DFT results

LAK on r²SCAN geometries predicts that an O atom (bonded to 2 In and 1 Ga; 3.19 Å from the defect) (the lower in coupling of 2 such) at an O vacancy (charge 0; the missing O was bonded to 3 In and 1 Ga; nearest metals In at 1.9 Å, In at 2.2 Å, In at 2.5 Å, Ga at 3.1 Å and Ga at 3.5 Å) in amorphous In-Ga oxide (In:Ga = 3:1) (remark: such values missed their lab check; a learned potential made the glass; it may ionize in a larger cell; includes a lasting rearrangement of the glass) has a ¹⁷O NMR quadrupolar coupling parameter C_Q of 4.30 MHz. LAK on r²SCAN geometries gives an O atom (bonded to 1 In, 2 Ga and 1 Zn; 3.28 Å from the defect) at interstitial H (charge -1; as a hydroxyl; nearest metals Zn at 2.5 Å, Zn at 2.6 Å, In at 2.6 Å, In at 2.8 Å and Ga at 2.9 Å) in amorphous InGaZnO4 (remark: such values missed their lab check; a learned potential made the glass; metals trap two of the electrons, and in HSE06 such forms are almost never as stable as charge +1; includes a lasting rearrangement of the glass) a ¹⁷O NMR quadrupolar coupling parameter C_Q of -2.08 MHz.